Relaxed structures from a DFT study of these cases:
- interstitial C in ZrAl (Cmcm)
- interstitial C next to a vacancy of Zr in ZrAl (Cmcm)
- off-center C on Al's site in ZrAl (Cmcm)
- interstitial C next to a vacancy of Al in ZrAl (Cmcm)

They can include metastable forms and reference structures, such as a clean host or a free molecule. Learned potentials proposed many of the starting structures, and made any amorphous part.

A periodic cell (Al96CZr96), relaxed in r2SCAN:
193
Lattice="0 0 -17.0987 10.111 -10.9044 -8.5494 -10.111 -10.9044 8.5494" pbc="T T T"
Zr 6.728 -12.648 -22.442
Al 8.445 -10.144 -22.442
Zr 5.055 -14.614 -20.3
Al 5.056 -11.675 -20.305
Al 8.429 -11.688 -20.307
Zr 6.747 -9.173 -20.309
Zr 1.685 -18.09 -18.171
Al 3.369 -15.582 -18.168
Zr 3.373 -12.643 -18.169
Zr 6.739 -12.64 -18.166
Al 1.685 -10.127 -18.168
Al 5.056 -10.128 -18.168
Al 8.425 -10.133 -18.167
Zr 1.685 -7.18 -18.187
Zr 5.063 -7.192 -18.166
Al 3.423 -4.687 -18.188
Zr 1.685 -3.726 -16.112
Zr 0 -20.066 -16.036
Al 0.004 -17.13 -16.03
Al 3.366 -17.13 -16.03
Zr 1.685 -14.619 -16.032
Zr 5.049 -14.617 -16.031
Al 1.685 -11.68 -16.034
Al 5.054 -11.675 -16.029
Al 8.418 -11.677 -16.027
Zr 0.004 -9.163 -16.027
Zr 3.366 -9.163 -16.027
Zr 6.739 -9.164 -16.03
Al 0.009 -6.226 -16.043
Al 3.362 -6.226 -16.043
Zr -1.678 -18.1 -13.893
Zr 1.685 -18.102 -13.893
Al -3.349 -15.589 -13.893
Al 0.002 -15.583 -13.893
Al 3.368 -15.583 -13.893
Zr -3.366 -12.645 -13.893
Zr 0.003 -12.639 -13.893
Zr 3.367 -12.639 -13.893
Zr 6.736 -12.645 -13.893
Al -1.685 -10.121 -13.893
Al 1.685 -10.142 -13.893
Al 5.055 -10.121 -13.893
Al 8.419 -10.132 -13.893
Zr -1.668 -7.168 -13.893
Zr 1.685 -7.228 -13.893
Zr 5.038 -7.168 -13.893
Al -3.404 -4.688 -13.893
Al -0.009 -4.646 -13.893
Al 3.38 -4.646 -13.893
C 1.685 -3.424 -13.893
Zr 0.05 -1.78 -13.893
Al -3.362 -17.135 -11.757
Al 0.004 -17.13 -11.755
Al 3.366 -17.13 -11.755
Zr -5.042 -14.617 -11.775
Zr -1.679 -14.617 -11.754
Zr 1.685 -14.619 -11.754
Zr 5.049 -14.617 -11.754
Al -5.047 -11.677 -11.758
Al -1.683 -11.675 -11.757
Al 1.685 -11.68 -11.751
Al 5.054 -11.675 -11.757
Al 8.418 -11.677 -11.758
Zr -3.369 -9.164 -11.756
Zr 0.004 -9.163 -11.758
Zr 3.366 -9.163 -11.758
Zr 6.739 -9.164 -11.756
Al -3.38 -6.228 -11.757
Zr 0 -20.066 -11.749
Al 0.009 -6.226 -11.742
Al 3.362 -6.226 -11.742
Zr -1.709 -3.722 -11.744
Zr 1.685 -3.726 -11.673
Zr -1.681 -18.099 -9.62
Zr 1.685 -18.09 -9.615
Al -3.366 -15.585 -9.624
Al 0.001 -15.582 -9.617
Al 3.369 -15.582 -9.617
Zr -6.73 -12.643 -9.626
Zr -3.368 -12.64 -9.619
Zr -0.002 -12.643 -9.616
Zr 3.373 -12.643 -9.616
Zr 6.739 -12.64 -9.619
Al -8.426 -10.12 -9.633
Al -5.055 -10.133 -9.619
Al -1.685 -10.128 -9.618
Al 1.685 -10.127 -9.617
Al 5.056 -10.128 -9.618
Al 8.425 -10.133 -9.619
Zr -5.06 -7.194 -9.616
Zr -1.692 -7.192 -9.62
Zr 1.685 -7.18 -9.599
Zr 5.063 -7.192 -9.62
Al -3.375 -4.68 -9.612
Al -0.053 -4.687 -9.597
Al 3.423 -4.687 -9.597
Zr -0.011 -1.738 -9.61
Zr -0.004 -20.072 -7.475
Al -3.36 -17.132 -7.479
Al -0.001 -17.13 -7.481
Al 3.371 -17.13 -7.481
Zr -5.032 -14.627 -7.492
Zr -1.685 -14.614 -7.486
Zr 1.685 -14.621 -7.477
Zr 5.055 -14.614 -7.486
Al -5.058 -11.688 -7.478
Al -1.686 -11.675 -7.481
Al 1.685 -11.68 -7.481
Al 5.056 -11.675 -7.481
Al 8.429 -11.688 -7.478
Al -8.426 -11.646 -7.516
Zr -6.741 -9.162 -7.487
Zr -3.377 -9.173 -7.476
Zr 0.001 -9.168 -7.479
Zr 3.369 -9.168 -7.479
Zr 6.747 -9.173 -7.476
Al -3.378 -6.231 -7.479
Al -0.014 -6.23 -7.472
Al 3.384 -6.23 -7.472
Zr -1.699 -3.712 -7.461
Zr 1.685 -3.723 -7.498
Zr -1.678 -18.102 -5.343
Zr 1.685 -18.092 -5.343
Al -3.337 -15.592 -5.343
Al -0.003 -15.581 -5.343
Al 3.374 -15.581 -5.343
Zr -6.79 -12.684 -5.343
Zr -3.357 -12.648 -5.343
Zr -0.006 -12.637 -5.343
Zr 3.376 -12.637 -5.343
Al -8.426 -10.15 -5.343
Al -5.075 -10.144 -5.343
Al -1.682 -10.129 -5.343
Al 1.685 -10.131 -5.343
Al 5.053 -10.129 -5.343
Zr -5.063 -7.195 -5.343
Zr -1.695 -7.192 -5.343
Zr 1.685 -7.191 -5.343
Zr 5.066 -7.192 -5.343
Al -3.391 -4.684 -5.343
Al 0.009 -4.676 -5.343
Al 3.361 -4.676 -5.343
Zr -0.005 -1.737 -5.343
Zr -0.004 -20.072 -3.212
Al -3.36 -17.132 -3.208
Al -0.001 -17.13 -3.206
Al 3.371 -17.13 -3.206
Zr -5.032 -14.627 -3.195
Zr -1.685 -14.614 -3.201
Zr 1.685 -14.621 -3.21
Al -5.058 -11.688 -3.209
Al -1.686 -11.675 -3.206
Al 1.685 -11.68 -3.206
Al -8.426 -11.646 -3.171
Zr -6.741 -9.162 -3.2
Zr -3.377 -9.173 -3.21
Zr 0.001 -9.168 -3.208
Zr 3.369 -9.168 -3.208
Al -3.378 -6.231 -3.208
Al -0.014 -6.23 -3.215
Al 3.384 -6.23 -3.215
Zr -1.699 -3.712 -3.225
Zr 1.685 -3.723 -3.189
Zr -1.681 -18.099 -1.067
Al -3.366 -15.585 -1.062
Al 0.001 -15.582 -1.069
Zr -6.73 -12.643 -1.061
Zr -3.368 -12.64 -1.068
Zr -0.002 -12.643 -1.071
Al -8.426 -10.12 -1.053
Al -5.055 -10.133 -1.068
Al -1.685 -10.128 -1.069
Zr -5.06 -7.194 -1.07
Zr -1.692 -7.192 -1.067
Al -3.375 -4.68 -1.075
Al -0.053 -4.687 -1.09
Zr -0.011 -1.738 -1.077
Al -3.362 -17.135 1.07
Zr -5.042 -14.617 1.088
Zr -1.679 -14.617 1.068
Al -8.426 -11.684 1.072
Al -5.047 -11.677 1.072
Al -1.683 -11.675 1.07
Zr -6.737 -9.168 1.075
Zr -3.369 -9.164 1.069
Al -3.38 -6.228 1.07
Zr -1.709 -3.722 1.057
Zr -6.736 -12.641 3.206
Al -8.426 -10.133 3.206
Al -5.048 -10.132 3.206
Zr -5.063 -7.197 3.206
Al -8.426 -11.684 5.34
Zr -6.737 -9.168 5.337

A periodic cell (Al96CZr95), relaxed in r2SCAN:
192
Lattice="0 0 -17.0987 10.111 -10.9044 -8.5494 -10.111 -10.9044 8.5494" pbc="T T T"
Zr 6.71 -12.652 -22.442
Al 8.397 -10.141 -22.442
Zr 5.048 -14.618 -20.3
Al 5.044 -11.677 -20.3
Al 8.399 -11.69 -20.325
Zr 6.73 -9.167 -20.297
Zr 1.694 -18.108 -18.167
Al 3.356 -15.576 -18.175
Zr 3.37 -12.644 -18.16
Zr 6.737 -12.638 -18.169
Al 1.699 -10.122 -18.164
Al 5.038 -10.126 -18.162
Al 8.461 -10.134 -18.192
Zr 1.682 -7.174 -18.16
Zr 5.055 -7.183 -18.18
Al 3.355 -4.68 -18.197
Al 8.452 -11.683 -16.052
Zr -0.014 -9.162 -16.051
Zr 6.753 -9.172 -16.051
Zr 1.631 -3.737 -16.112
Zr 0.051 -20.131 -15.981
Al 0.012 -17.155 -16.026
Al 3.373 -17.098 -16.034
Zr 1.687 -14.612 -16.022
Zr 5.059 -14.616 -16.048
Al 1.674 -11.669 -16.029
Al 5.061 -11.678 -16.028
Zr 3.374 -9.156 -16.005
Al -0.008 -6.227 -16.026
Al 3.381 -6.201 -16.034
Zr -1.678 -18.109 -13.893
Zr 1.712 -18.092 -13.893
Al -3.356 -15.59 -13.893
Al 0.008 -15.596 -13.893
Al 3.386 -15.563 -13.893
Zr -3.346 -12.652 -13.893
Zr -0.006 -12.649 -13.893
Zr 3.365 -12.622 -13.893
Zr 6.758 -12.644 -13.893
Al -1.662 -10.136 -13.893
Al 1.652 -10.112 -13.893
Al 5.088 -10.137 -13.893
Al 8.417 -10.133 -13.893
Zr -1.692 -7.189 -13.893
Zr 1.719 -7.158 -13.893
Zr 5.055 -7.222 -13.893
Al -3.384 -4.681 -13.893
Al 0.031 -4.663 -13.893
Al 3.334 -4.543 -13.893
Zr 0.04 -1.721 -13.893
Zr 0.051 -20.131 -11.804
Al 0.012 -17.155 -11.759
Al -3.358 -17.137 -11.763
Al 3.373 -17.098 -11.752
Zr -5.048 -14.627 -11.765
Zr -1.671 -14.62 -11.762
Zr 1.687 -14.612 -11.763
Al -5.011 -11.678 -11.775
Al 1.674 -11.669 -11.756
Al 5.061 -11.678 -11.757
Zr -3.354 -9.158 -11.773
Zr 3.374 -9.156 -11.78
Al -3.366 -6.223 -11.755
Al -0.008 -6.227 -11.759
Al 3.381 -6.201 -11.751
Zr -1.668 -3.709 -11.774
Zr 5.059 -14.616 -11.737
Al -1.692 -11.681 -11.743
Al 8.452 -11.683 -11.734
Zr -0.014 -9.162 -11.734
Zr 6.753 -9.172 -11.735
Zr 1.631 -3.737 -11.674
Zr -6.75 -12.639 -9.727
Zr 0.034 -1.737 -9.681
Zr -1.681 -18.1 -9.622
Zr 1.694 -18.108 -9.618
Al -3.335 -15.588 -9.638
Al 0.016 -15.588 -9.628
Al 3.356 -15.576 -9.61
Zr -3.388 -12.637 -9.586
Zr -0.003 -12.637 -9.61
Zr 3.37 -12.644 -9.625
Zr 6.737 -12.638 -9.616
Al -8.439 -10.153 -9.617
Al -5.035 -10.137 -9.638
Al -1.718 -10.14 -9.597
Al 1.699 -10.122 -9.621
Al 5.038 -10.126 -9.623
Al 8.461 -10.134 -9.593
Zr -5.061 -7.185 -9.627
Zr -1.691 -7.21 -9.613
Zr 1.682 -7.174 -9.626
Zr 5.055 -7.183 -9.605
Al -3.35 -4.68 -9.621
Al -0.052 -4.689 -9.597
Al 3.355 -4.68 -9.588
Zr -6.735 -9.086 -7.571
Zr -0.013 -20.057 -7.472
Al -3.372 -17.137 -7.49
Al 0.01 -17.131 -7.486
Al 3.366 -17.135 -7.476
Zr -5.046 -14.621 -7.533
Zr -1.664 -14.628 -7.502
Zr 1.685 -14.611 -7.474
Zr 5.048 -14.618 -7.486
Al -5.239 -11.679 -7.479
Al -1.689 -11.707 -7.456
Al 1.697 -11.672 -7.486
Al 5.044 -11.677 -7.485
Al 8.399 -11.69 -7.461
Zr -0.002 -9.179 -7.482
Zr 3.371 -9.162 -7.477
Zr 6.73 -9.167 -7.488
Al -3.382 -6.245 -7.481
Al -0.011 -6.239 -7.476
Al 3.359 -6.23 -7.472
Zr -1.7 -3.717 -7.46
Zr 1.665 -3.716 -7.475
Al -8.189 -11.728 -7.419
Zr -3.418 -9.211 -7.445
Zr -1.687 -18.088 -5.343
Zr 1.679 -18.096 -5.343
Al -3.316 -15.579 -5.343
Al 0.017 -15.593 -5.343
Al 3.372 -15.585 -5.343
C -5.061 -14.351 -5.343
Zr -3.501 -12.687 -5.343
Zr 0.039 -12.653 -5.343
Zr 3.365 -12.641 -5.343
Al -1.683 -10.154 -5.343
Al -8.284 -10.132 -5.343
Al -5.194 -10.135 -5.343
Al 1.692 -10.13 -5.343
Al 5.051 -10.13 -5.343
Zr -5.077 -7.194 -5.343
Zr -1.695 -7.2 -5.343
Zr 1.675 -7.2 -5.343
Zr 5.056 -7.188 -5.343
Al -3.397 -4.689 -5.343
Al -0.007 -4.694 -5.343
Al 3.359 -4.672 -5.343
Zr -0.025 -1.756 -5.343
Al -8.189 -11.728 -3.267
Zr -0.013 -20.057 -3.214
Al -3.372 -17.137 -3.197
Al 0.01 -17.131 -3.201
Al 3.366 -17.135 -3.211
Zr -5.046 -14.621 -3.153
Zr -1.664 -14.628 -3.185
Zr 1.685 -14.611 -3.213
Al -5.239 -11.679 -3.208
Al -1.689 -11.707 -3.231
Al 1.697 -11.672 -3.201
Zr -3.418 -9.211 -3.241
Zr -0.002 -9.179 -3.205
Zr 3.371 -9.162 -3.21
Al -3.382 -6.245 -3.206
Al -0.011 -6.239 -3.211
Al 3.359 -6.23 -3.214
Zr -1.7 -3.717 -3.226
Zr 1.665 -3.716 -3.211
Zr -6.735 -9.086 -3.116
Zr -1.681 -18.1 -1.065
Al 0.016 -15.588 -1.059
Zr -3.388 -12.637 -1.101
Zr -0.003 -12.637 -1.077
Al -8.439 -10.153 -1.07
Al -1.718 -10.14 -1.089
Zr -5.061 -7.185 -1.06
Zr -1.691 -7.21 -1.074
Al -3.35 -4.68 -1.066
Al -0.052 -4.689 -1.089
Al -3.335 -15.588 -1.049
Zr -6.75 -12.639 -0.96
Al -5.035 -10.137 -1.049
Zr 0.034 -1.737 -1.006
Al -3.358 -17.137 1.076
Zr -5.048 -14.627 1.079
Zr -1.671 -14.62 1.076
Al -8.484 -11.675 1.084
Al -5.011 -11.678 1.088
Al -1.692 -11.681 1.056
Zr -6.746 -9.186 1.066
Zr -3.354 -9.158 1.086
Al -3.366 -6.223 1.068
Zr -1.668 -3.709 1.088
Zr -6.748 -12.625 3.206
Al -8.442 -10.127 3.206
Al -5.051 -10.126 3.206
Zr -5.049 -7.187 3.206
Al -8.484 -11.675 5.328
Zr -6.746 -9.186 5.346

A periodic cell (Al96CZr95), relaxed in r2SCAN:
192
Lattice="0 0 -17.0987 10.111 -10.9044 -8.5494 -10.111 -10.9044 8.5494" pbc="T T T"
Zr 6.717 -12.659 -22.435
Al 8.383 -10.13 -22.446
Zr 5.063 -14.621 -20.307
Al 5.04 -11.678 -20.3
Al 8.387 -11.669 -20.318
Zr 6.725 -9.16 -20.295
Zr 1.693 -18.099 -18.17
Al 3.37 -15.574 -18.176
Zr 3.37 -12.64 -18.154
Zr 6.744 -12.644 -18.175
Al 1.696 -10.13 -18.163
Al 5.045 -10.13 -18.163
Al 8.447 -10.128 -18.187
Zr 1.679 -7.184 -18.172
Zr 5.062 -7.184 -18.172
Al 3.37 -4.686 -18.183
Zr 1.683 -3.736 -16.073
Zr 0.044 -20.126 -15.983
Al 0.001 -17.152 -16.032
Al 3.37 -17.096 -16.033
Zr 1.681 -14.615 -16.036
Zr 5.059 -14.615 -16.036
Al 1.663 -11.681 -16.028
Al 5.078 -11.681 -16.028
Al 8.427 -11.677 -16.038
Zr -0.01 -9.162 -16.047
Zr 3.37 -9.184 -16.014
Zr 6.751 -9.162 -16.047
Al 0.003 -6.225 -16.031
Al 3.37 -6.243 -16.047
Zr -1.685 -18.103 -13.895
Zr 1.706 -18.09 -13.891
Al -3.359 -15.591 -13.891
Al 0.001 -15.591 -13.896
Al 3.37 -15.56 -13.895
Zr -3.344 -12.656 -13.888
Zr -0.014 -12.647 -13.879
Zr 3.37 -12.627 -13.905
Zr 6.755 -12.647 -13.879
Al -1.672 -10.131 -13.887
Al 1.655 -10.134 -13.893
Al 5.086 -10.134 -13.893
Al 8.413 -10.131 -13.887
Zr -1.678 -7.182 -13.887
Zr 1.689 -7.209 -13.901
Zr 5.052 -7.209 -13.901
Al -3.379 -4.688 -13.897
Al 0.024 -4.66 -13.9
Al 3.37 -4.716 -13.934
Zr -0.019 -1.707 -13.914
Zr 0.053 -20.133 -11.807
Al 0.002 -17.155 -11.758
Al -3.361 -17.131 -11.759
Al 3.37 -17.088 -11.753
Zr -5.048 -14.623 -11.761
Zr -1.678 -14.62 -11.758
Zr 1.679 -14.619 -11.752
Zr 5.062 -14.619 -11.752
Al -5.007 -11.679 -11.763
Al 1.691 -11.679 -11.759
Al 5.05 -11.679 -11.759
Zr -3.357 -9.152 -11.758
Zr 3.37 -9.164 -11.779
Al -3.375 -6.226 -11.755
Al 0.022 -6.216 -11.761
Al 3.37 -6.212 -11.762
Zr -1.697 -3.703 -11.772
Zr 1.751 -3.67 -11.781
Al -1.712 -11.681 -11.731
Al 8.452 -11.681 -11.731
Zr -0.009 -9.173 -11.734
Zr 6.749 -9.173 -11.734
Zr -6.741 -12.649 -9.705
Zr -1.687 -18.103 -9.624
Zr 1.69 -18.101 -9.618
Al -3.348 -15.583 -9.626
Al -0.007 -15.59 -9.618
Al 3.37 -15.575 -9.611
Zr 0.009 -12.643 -9.628
Zr 3.37 -12.644 -9.617
Zr 6.732 -12.643 -9.628
Al -8.441 -10.15 -9.615
Al -5.04 -10.15 -9.615
Al -1.714 -10.128 -9.596
Al 1.708 -10.132 -9.624
Al 5.033 -10.132 -9.624
Al 8.455 -10.128 -9.596
Zr -5.064 -7.194 -9.621
Zr -1.675 -7.188 -9.623
Zr 1.684 -7.197 -9.613
Zr 5.057 -7.197 -9.613
Al -3.366 -4.684 -9.619
Al -0.001 -4.664 -9.629
Al 3.37 -4.713 -9.58
Zr -0.009 -1.729 -9.636
Zr -3.401 -12.637 -9.547
Zr -6.741 -9.083 -7.569
Zr -0.014 -20.065 -7.473
Al -3.373 -17.13 -7.482
Al -0.004 -17.133 -7.482
Al 3.37 -17.137 -7.48
Zr -5.053 -14.641 -7.524
Zr -1.692 -14.615 -7.474
Zr 1.686 -14.619 -7.48
Zr 5.055 -14.619 -7.48
Al -1.634 -11.679 -7.471
Al 1.685 -11.679 -7.484
Al 5.056 -11.679 -7.484
Al 8.375 -11.679 -7.471
Zr 0.02 -9.154 -7.497
Zr 3.37 -9.171 -7.475
Zr 6.721 -9.154 -7.497
Al -3.371 -6.248 -7.483
Al -0.002 -6.222 -7.483
Al 3.37 -6.237 -7.468
Zr -1.682 -3.716 -7.485
Zr 1.669 -3.715 -7.47
Al -8.213 -11.717 -7.423
Al -5.269 -11.717 -7.423
Zr -3.414 -9.222 -7.433
Al -3.394 -15.564 -5.351
Zr -3.352 -12.611 -5.364
Al -8.274 -10.127 -5.352
Al -5.207 -10.127 -5.352
Zr -1.692 -18.086 -5.337
Zr 1.685 -18.094 -5.344
Al 0.009 -15.593 -5.347
Al 3.37 -15.582 -5.343
Zr 0.024 -12.659 -5.336
Zr 3.37 -12.64 -5.348
Al -1.642 -10.13 -5.347
Al 1.682 -10.132 -5.343
Al 5.059 -10.132 -5.343
Zr -5.076 -7.185 -5.342
Zr -1.686 -7.199 -5.345
Zr 1.681 -7.191 -5.341
Zr 5.06 -7.191 -5.341
Al -3.372 -4.687 -5.347
Al -0.011 -4.686 -5.342
Al 3.37 -4.67 -5.344
Zr -0.027 -1.752 -5.339
Al -8.276 -11.725 -3.277
Al -5.206 -11.725 -3.277
Zr -3.423 -9.228 -3.258
Zr -0.013 -20.057 -3.209
Al -3.392 -17.121 -3.212
Al 0.005 -17.131 -3.205
Al 3.37 -17.135 -3.21
Zr -5.122 -14.575 -3.232
Zr -1.674 -14.607 -3.223
Zr 1.678 -14.621 -3.208
Al -1.646 -11.669 -3.219
Al 1.701 -11.678 -3.201
Zr 0.015 -9.16 -3.197
Zr 3.37 -9.168 -3.211
Al -3.372 -6.251 -3.209
Al -0.009 -6.227 -3.21
Al 3.37 -6.229 -3.211
Zr -1.693 -3.715 -3.209
Zr 1.677 -3.719 -3.212
C -6.741 -13.078 -3.101
Zr -6.741 -9.058 -3.13
Zr -1.696 -18.093 -1.074
Al -3.369 -15.568 -1.079
Al -0.005 -15.588 -1.069
Zr -3.361 -12.634 -1.087
Zr -0.003 -12.644 -1.076
Al -8.44 -10.148 -1.061
Al -5.041 -10.148 -1.061
Al -1.707 -10.128 -1.088
Zr -5.061 -7.196 -1.069
Zr -1.683 -7.198 -1.074
Al -3.363 -4.686 -1.069
Al -0.022 -4.679 -1.077
Zr 0.03 -1.732 -0.998
Zr -6.741 -12.606 -0.942
Al -3.368 -17.126 1.066
Zr -5.039 -14.619 1.079
Zr -1.688 -14.62 1.065
Al -8.499 -11.67 1.097
Al -4.983 -11.67 1.097
Al -1.687 -11.677 1.06
Zr -6.741 -9.184 1.074
Zr -3.356 -9.161 1.076
Al -3.366 -6.229 1.067
Zr -1.678 -3.711 1.075
Zr -6.741 -12.624 3.206
Al -8.439 -10.125 3.214
Al -5.042 -10.125 3.214
Zr -5.055 -7.19 3.205
Al -8.474 -11.679 5.336
Zr -6.741 -9.185 5.353

A periodic cell (Al95CZr96), relaxed in r2SCAN:
192
Lattice="0 0 -17.0987 10.111 -10.9044 -8.5494 -10.111 -10.9044 8.5494" pbc="T T T"
Zr 6.738 -12.647 -22.442
Al 8.407 -10.123 -22.442
Zr 5.051 -14.622 -20.307
Al 5.055 -11.677 -20.302
Al 8.402 -11.664 -20.294
Zr 6.732 -9.15 -20.3
Al 3.37 -15.585 -18.154
Zr 3.37 -12.64 -18.163
Zr 6.739 -12.647 -18.155
Al 1.677 -10.131 -18.159
Al 5.064 -10.131 -18.159
Al 8.41 -10.121 -18.158
Zr 1.686 -7.202 -18.161
Zr 5.054 -7.202 -18.161
Zr 1.695 -18.11 -18.147
Al 3.37 -4.656 -18.079
Zr -0.024 -20.063 -16.037
Al -0.015 -17.125 -16.027
Al 3.37 -17.141 -16.016
Zr 1.689 -14.616 -16.006
Zr 5.051 -14.616 -16.006
Al 1.688 -11.672 -16.025
Al 5.053 -11.672 -16.025
Al 8.424 -11.681 -16.025
Zr -0.003 -9.163 -16.009
Zr 3.37 -9.164 -16.025
Zr 6.744 -9.163 -16.009
Al 3.37 -6.291 -16.039
Al -0.025 -6.222 -16.016
Zr 1.804 -3.817 -15.674
Zr -1.708 -18.087 -13.893
Zr 1.665 -18.089 -13.893
Al -3.378 -15.568 -13.893
Al -0.047 -15.567 -13.893
Al 3.37 -15.592 -13.893
Zr -3.392 -12.637 -13.893
Zr 0.005 -12.632 -13.893
Zr 3.37 -12.646 -13.893
Zr 6.736 -12.632 -13.893
Al -1.709 -10.144 -13.893
Al 1.693 -10.11 -13.893
Al 5.047 -10.11 -13.893
Al 8.45 -10.144 -13.893
Zr -1.731 -7.228 -13.893
Zr 1.665 -7.119 -13.893
Zr 5.075 -7.119 -13.893
Al -3.367 -4.684 -13.893
Al -0.229 -4.707 -13.893
C 3.37 -3.903 -13.893
Zr -0.073 -1.737 -13.893
Zr 1.804 -3.817 -12.112
Al -0.015 -17.125 -11.759
Al 3.37 -17.141 -11.769
Zr 1.689 -14.616 -11.78
Zr 5.051 -14.616 -11.78
Al -1.683 -11.681 -11.76
Al 1.688 -11.672 -11.76
Al 5.053 -11.672 -11.76
Al 8.424 -11.681 -11.76
Zr -0.003 -9.163 -11.776
Zr 3.37 -9.164 -11.76
Zr 6.744 -9.163 -11.776
Al -0.025 -6.222 -11.769
Zr -0.024 -20.063 -11.749
Al -3.392 -17.111 -11.739
Zr -5.082 -14.616 -11.749
Zr -1.715 -14.623 -11.707
Al -5.081 -11.689 -11.738
Zr -3.385 -9.181 -11.745
Al 3.37 -6.291 -11.747
Al -3.392 -6.234 -11.745
Zr -1.743 -3.693 -11.704
Al 3.37 -4.656 -9.706
Al 0.099 -4.647 -9.68
Zr -1.694 -18.076 -9.616
Zr 1.695 -18.11 -9.638
Al -3.469 -15.552 -9.556
Al 0.045 -15.59 -9.631
Al 3.37 -15.585 -9.632
Zr -6.741 -12.659 -9.553
Zr -3.357 -12.632 -9.623
Zr 0.002 -12.647 -9.63
Zr 3.37 -12.64 -9.622
Zr 6.739 -12.647 -9.63
Al -8.419 -10.147 -9.596
Al -5.062 -10.147 -9.596
Al -1.669 -10.121 -9.627
Al 1.677 -10.131 -9.626
Al 5.064 -10.131 -9.626
Al 8.41 -10.121 -9.627
Zr -5.065 -7.205 -9.598
Zr -1.676 -7.172 -9.62
Zr 1.686 -7.202 -9.624
Zr 5.054 -7.202 -9.624
Al -3.415 -4.686 -9.606
Zr -0.013 -1.728 -9.613
Zr 0.015 -20.085 -7.491
Al -3.345 -17.126 -7.467
Al 0.022 -17.138 -7.492
Al 3.37 -17.135 -7.49
Zr -1.627 -14.597 -7.532
Zr 1.69 -14.622 -7.478
Zr 5.051 -14.622 -7.478
Al -8.484 -11.706 -7.461
Al -4.998 -11.706 -7.461
Al -1.661 -11.664 -7.491
Al 1.685 -11.677 -7.484
Al 5.055 -11.677 -7.484
Al 8.402 -11.664 -7.491
Zr -3.347 -9.159 -7.487
Zr 0.008 -9.15 -7.485
Zr 3.37 -9.162 -7.496
Zr 6.732 -9.15 -7.485
Al -3.356 -6.221 -7.477
Al 0.022 -6.207 -7.497
Al 3.37 -6.218 -7.501
Zr -1.655 -3.719 -7.529
Zr 1.712 -3.712 -7.487
Zr -6.741 -9.193 -7.446
Zr -5.174 -14.722 -7.124
Zr -1.639 -18.132 -5.343
Zr 1.69 -18.098 -5.343
Al -3.141 -15.611 -5.343
Al -0.004 -15.589 -5.343
Al 3.37 -15.589 -5.343
Zr -3.298 -12.641 -5.343
Zr 0.003 -12.647 -5.343
Zr 3.37 -12.645 -5.343
Zr -6.741 -12.524 -5.343
Al -8.494 -10.113 -5.343
Al -4.987 -10.113 -5.343
Al -1.667 -10.123 -5.343
Al 1.69 -10.126 -5.343
Al 5.051 -10.126 -5.343
Zr -5.035 -7.184 -5.343
Zr -1.662 -7.183 -5.343
Zr 1.688 -7.182 -5.343
Zr 5.053 -7.182 -5.343
Al -3.323 -4.662 -5.343
Al 0.007 -4.664 -5.343
Al 3.37 -4.689 -5.343
Zr 0.022 -1.733 -5.343
Zr -5.174 -14.722 -3.562
Zr 0.015 -20.085 -3.195
Al -3.345 -17.126 -3.22
Al 0.022 -17.138 -3.195
Al 3.37 -17.135 -3.197
Zr -1.627 -14.597 -3.155
Zr 1.69 -14.622 -3.209
Al -8.484 -11.706 -3.226
Al -4.998 -11.706 -3.226
Al -1.661 -11.664 -3.196
Al 1.685 -11.677 -3.203
Zr -6.741 -9.193 -3.24
Zr -3.347 -9.159 -3.199
Zr 0.008 -9.15 -3.202
Zr 3.37 -9.162 -3.191
Al -3.356 -6.221 -3.209
Al 0.022 -6.207 -3.19
Al 3.37 -6.218 -3.186
Zr -1.655 -3.719 -3.157
Zr 1.712 -3.712 -3.199
Zr -1.694 -18.076 -1.071
Al -3.469 -15.552 -1.131
Al 0.045 -15.59 -1.056
Zr -6.741 -12.659 -1.134
Zr -3.357 -12.632 -1.064
Zr 0.002 -12.647 -1.057
Al -8.419 -10.147 -1.09
Al -5.062 -10.147 -1.09
Al -1.669 -10.121 -1.06
Zr -5.065 -7.205 -1.089
Zr -1.676 -7.172 -1.066
Al -3.415 -4.686 -1.081
Zr -0.013 -1.728 -1.073
Al 0.099 -4.647 -1.006
Zr -1.715 -14.623 1.02
Zr -6.741 -9.169 1.048
Zr -1.743 -3.693 1.017
Al -3.392 -17.111 1.053
Zr -5.082 -14.616 1.062
Al -8.401 -11.689 1.052
Al -5.081 -11.689 1.052
Al -1.683 -11.681 1.074
Zr -3.385 -9.181 1.058
Al -3.392 -6.234 1.058
Zr -6.741 -12.656 3.206
Al -8.404 -10.136 3.206
Al -5.077 -10.136 3.206
Zr -5.06 -7.194 3.206
Al -8.401 -11.689 5.36
Zr -6.741 -9.169 5.364
